Crystal; Symmetry; System; Functional; Remark; Result
AlSb; -; hole carriers; HSE06 with spin–orbit coupling; -; "Seebeck coefficient at 600 K (doping 1e+18 per cm³) 530 μV/K; Seebeck coefficient at 600 K (doping 1e+19 per cm³) 334 μV/K; Seebeck coefficient at 600 K (doping 1e+20 per cm³) 158 μV/K; Seebeck coefficient at 600 K (doping 1e+21 per cm³) 59 μV/K"
zinc-blende GaN; F-43m; holes; r²SCAN with spin–orbit coupling; -; "Seebeck coefficient at 600 K (doping 1e+18 per cm³) 719 μV/K; Seebeck coefficient at 600 K (doping 1e+19 per cm³) 520 μV/K; Seebeck coefficient at 600 K (doping 1e+20 per cm³) 324 μV/K; Seebeck coefficient at 600 K (doping 1e+21 per cm³) 143 μV/K"
BaCdSbF; P4/nmm; electrons as charge carriers; r²SCAN with spin–orbit coupling; The undoped crystal's own electrons and holes change the coefficient by 10 μV/K or more up to 10¹⁸ per cm³ at 600 K and up to 10¹⁹ at 900 K, and the second set's often at heavier doping and lower temperature too. Those values hang on the gap, and on giving electrons and holes the same relaxation time. r2SCAN usually makes a gap too narrow. HSE06 gives these bands a gap of 0.65 eV; "Seebeck coefficient at 600 K (doping 1e+18 per cm³) -293 μV/K; Seebeck coefficient at 600 K (doping 1e+19 per cm³) -255 μV/K; Seebeck coefficient at 600 K (doping 1e+20 per cm³) -83 μV/K"
Ag₂CdSiTeS₃; Cm; electrons as charge carriers; HSE06 with spin–orbit coupling; -; "Seebeck coefficient at 600 K (doping 1e+18 per cm³) -380 μV/K; Seebeck coefficient at 600 K (doping 1e+19 per cm³) -192 μV/K; Seebeck coefficient at 600 K (doping 1e+20 per cm³) -63 μV/K"
CdZnSe₂; I4̄2d; hole carriers; r²SCAN with spin–orbit coupling; -; "Seebeck coefficient at 600 K (doping 1e+18 per cm³) 608 μV/K; Seebeck coefficient at 600 K (doping 1e+19 per cm³) 411 μV/K; Seebeck coefficient at 600 K (doping 1e+20 per cm³) 224 μV/K; Seebeck coefficient at 600 K (doping 1e+21 per cm³) 93 μV/K"
Cu2ZnSnTe2Se2; C2; electrons; HSE06 with spin–orbit coupling; -; "Seebeck coefficient at 600 K (doping 1e+18 per cm³) -422 μV/K; Seebeck coefficient at 600 K (doping 1e+19 per cm³) -252 μV/K; Seebeck coefficient at 600 K (doping 1e+20 per cm³) -114 μV/K"
Sr6Se5; C2/m; holes; r²SCAN with spin–orbit coupling; The undoped crystal's own electrons and holes change the coefficient by 10 μV/K or more up to 10¹⁸ per cm³ at 300 K, up to 10²⁰ at 600 K and up to 10²⁰ at 900 K, and the second set's often at heavier doping and lower temperature too. Those values, of which some even have their sign reversed, hang on the gap, and on giving electrons and holes the same relaxation time. r2SCAN usually makes a gap too narrow. HSE06 gives these bands a gap of 0.71 eV; "Seebeck coefficient at 600 K (doping 1e+18 per cm³) -326 μV/K; Seebeck coefficient at 600 K (doping 1e+19 per cm³) -126 μV/K; Seebeck coefficient at 600 K (doping 1e+20 per cm³) 340 μV/K; Seebeck coefficient at 600 K (doping 1e+21 per cm³) 164 μV/K"
defect chalcopyrite CdGa2S4; I-4; holes; r²SCAN with spin–orbit coupling; -; "Seebeck coefficient at 600 K (doping 1e+18 per cm³) 770 μV/K; Seebeck coefficient at 600 K (doping 1e+19 per cm³) 572 μV/K; Seebeck coefficient at 600 K (doping 1e+20 per cm³) 375 μV/K; Seebeck coefficient at 600 K (doping 1e+21 per cm³) 186 μV/K"
kesterite Ag₂ZnSnS₄; -; electrons as charge carriers; r²SCAN with spin–orbit coupling; -; "Seebeck coefficient at 600 K (doping 1e+18 per cm³) -356 μV/K; Seebeck coefficient at 600 K (doping 1e+19 per cm³) -173 μV/K; Seebeck coefficient at 600 K (doping 1e+20 per cm³) -58 μV/K"
Tb₂MgGe₂; P4/mbm; electrons as charge carriers; r²SCAN with spin–orbit coupling; The undoped crystal's own electrons and holes change the coefficient by 10 μV/K or more up to 10²¹ per cm³ at 300 K, up to 10²¹ at 600 K and up to 10²¹ at 900 K, and the second set's often at heavier doping and lower temperature too. Those values, of which some even have their sign reversed, hang on the overlap, and on giving electrons and holes the same relaxation time. r2SCAN can close a real gap. In the DFT code and without spin-orbit coupling, HSE06 gives these bands no gap; "Seebeck coefficient at 600 K (doping 1e+18 per cm³) 5 μV/K; Seebeck coefficient at 600 K (doping 1e+19 per cm³) 5 μV/K; Seebeck coefficient at 600 K (doping 1e+20 per cm³) 5 μV/K; Seebeck coefficient at 600 K (doping 1e+21 per cm³) 5 μV/K"
Rb₃PtH₅; P4/mbm; hole carriers; r²SCAN with spin–orbit coupling; -; "Seebeck coefficient at 600 K (doping 1e+18 per cm³) 603 μV/K; Seebeck coefficient at 600 K (doping 1e+19 per cm³) 405 μV/K; Seebeck coefficient at 600 K (doping 1e+20 per cm³) 214 μV/K; Seebeck coefficient at 600 K (doping 1e+21 per cm³) 62 μV/K"
ScGaO₃; R3̄; electrons as charge carriers; HSE06 with spin–orbit coupling; -; "Seebeck coefficient at 600 K (doping 1e+18 per cm³) -825 μV/K; Seebeck coefficient at 600 K (doping 1e+19 per cm³) -627 μV/K; Seebeck coefficient at 600 K (doping 1e+20 per cm³) -428 μV/K; Seebeck coefficient at 600 K (doping 1e+21 per cm³) -230 μV/K"
La₃YZr₄O₁₄; R3̄m; electrons as charge carriers; r²SCAN with spin–orbit coupling; -; "Seebeck coefficient at 600 K (doping 1e+18 per cm³) -578 μV/K; Seebeck coefficient at 600 K (doping 1e+19 per cm³) -381 μV/K; Seebeck coefficient at 600 K (doping 1e+20 per cm³) -193 μV/K; Seebeck coefficient at 600 K (doping 1e+21 per cm³) -50 μV/K"
LiC₅H₃O₂N₄·2H₂O; P1; electrons as charge carriers; r²SCAN with spin–orbit coupling; -; "Seebeck coefficient at 600 K (doping 1e+18 per cm³) -706 μV/K; Seebeck coefficient at 600 K (doping 1e+19 per cm³) -507 μV/K; Seebeck coefficient at 600 K (doping 1e+20 per cm³) -310 μV/K; Seebeck coefficient at 600 K (doping 1e+21 per cm³) -122 μV/K"
C₄H₅AgN₂; P2₁/c; electrons as charge carriers; HSE06 with spin–orbit coupling; -; "Seebeck coefficient at 600 K (doping 1e+18 per cm³) -734 μV/K; Seebeck coefficient at 600 K (doping 1e+19 per cm³) -535 μV/K; Seebeck coefficient at 600 K (doping 1e+20 per cm³) -337 μV/K; Seebeck coefficient at 600 K (doping 1e+21 per cm³) -141 μV/K"
Cu₂HgGeSe₂S₂; C2; electrons as charge carriers; HSE06 with spin–orbit coupling; -; "Seebeck coefficient at 600 K (doping 1e+18 per cm³) -306 μV/K; Seebeck coefficient at 600 K (doping 1e+19 per cm³) -135 μV/K; Seebeck coefficient at 600 K (doping 1e+20 per cm³) -68 μV/K"
LaPS; Pnma; hole carriers; r²SCAN with spin–orbit coupling; The undoped crystal's own electrons and holes change the coefficient by 10 μV/K or more up to 10¹⁹ per cm³ at 600 K and up to 10²⁰ at 900 K, and the second set's often at heavier doping and lower temperature too. Those values, of which some even have their sign reversed, hang on the gap, and on giving electrons and holes the same relaxation time. r2SCAN usually makes a gap too narrow. HSE06 gives these bands a gap of 0.73 eV; "Seebeck coefficient at 600 K (doping 1e+18 per cm³) -145 μV/K; Seebeck coefficient at 600 K (doping 1e+19 per cm³) 462 μV/K; Seebeck coefficient at 600 K (doping 1e+20 per cm³) 315 μV/K; Seebeck coefficient at 600 K (doping 1e+21 per cm³) 126 μV/K"
TaMoN; P4/nmm; hole carriers; r²SCAN with spin–orbit coupling; The undoped crystal's own electrons and holes change the coefficient by 10 μV/K or more up to 10²¹ per cm³ at 300 K, up to 10²¹ at 600 K and up to 10²¹ at 900 K, and the second set's often at heavier doping and lower temperature too. Those values hang on the overlap, and on giving electrons and holes the same relaxation time. r2SCAN can close a real gap. HSE06 gives these bands no gap; "Seebeck coefficient at 600 K (doping 1e+18 per cm³) 4 μV/K; Seebeck coefficient at 600 K (doping 1e+19 per cm³) 4 μV/K; Seebeck coefficient at 600 K (doping 1e+20 per cm³) 4 μV/K; Seebeck coefficient at 600 K (doping 1e+21 per cm³) 2 μV/K"
BiSeI; Pnma; hole carriers; HSE06 with spin–orbit coupling; -; "Seebeck coefficient at 600 K (doping 1e+18 per cm³) 699 μV/K; Seebeck coefficient at 600 K (doping 1e+19 per cm³) 501 μV/K; Seebeck coefficient at 600 K (doping 1e+20 per cm³) 305 μV/K; Seebeck coefficient at 600 K (doping 1e+21 per cm³) 131 μV/K"
B-Ta2O5; C2/c; electrons; r²SCAN with spin–orbit coupling; -; "Seebeck coefficient at 600 K (doping 1e+18 per cm³) -800 μV/K; Seebeck coefficient at 600 K (doping 1e+19 per cm³) -602 μV/K; Seebeck coefficient at 600 K (doping 1e+20 per cm³) -404 μV/K; Seebeck coefficient at 600 K (doping 1e+21 per cm³) -207 μV/K"
LaAgZnAs₂; P3m1; electrons as charge carriers; r²SCAN with spin–orbit coupling; The undoped crystal's own electrons and holes change the coefficient by 10 μV/K or more up to 10¹⁸ per cm³ at 600 K and up to 10¹⁹ at 900 K, and the second set's often at heavier doping and lower temperature too. Those values hang on the gap, and on giving electrons and holes the same relaxation time. r2SCAN usually makes a gap too narrow. HSE06 gives these bands a gap of 0.71 eV; "Seebeck coefficient at 600 K (doping 1e+18 per cm³) -543 μV/K; Seebeck coefficient at 600 K (doping 1e+19 per cm³) -411 μV/K; Seebeck coefficient at 600 K (doping 1e+20 per cm³) -250 μV/K; Seebeck coefficient at 600 K (doping 1e+21 per cm³) -122 μV/K"
Zn₃GaB₆PO₁₂; R3m; hole carriers; r²SCAN with spin–orbit coupling; -; "Seebeck coefficient at 600 K (doping 1e+18 per cm³) 815 μV/K; Seebeck coefficient at 600 K (doping 1e+19 per cm³) 616 μV/K; Seebeck coefficient at 600 K (doping 1e+20 per cm³) 418 μV/K; Seebeck coefficient at 600 K (doping 1e+21 per cm³) 216 μV/K"
ThNBr; P4/nmm; hole carriers; HSE06 with spin–orbit coupling; -; "Seebeck coefficient at 600 K (doping 1e+18 per cm³) 769 μV/K; Seebeck coefficient at 600 K (doping 1e+19 per cm³) 570 μV/K; Seebeck coefficient at 600 K (doping 1e+20 per cm³) 373 μV/K; Seebeck coefficient at 600 K (doping 1e+21 per cm³) 180 μV/K"
SrIr₂P₂; P3₂21; electrons as charge carriers; HSE06 with spin–orbit coupling; -; "Seebeck coefficient at 600 K (doping 1e+18 per cm³) -193 μV/K; Seebeck coefficient at 600 K (doping 1e+19 per cm³) -444 μV/K; Seebeck coefficient at 600 K (doping 1e+20 per cm³) -291 μV/K; Seebeck coefficient at 600 K (doping 1e+21 per cm³) -121 μV/K"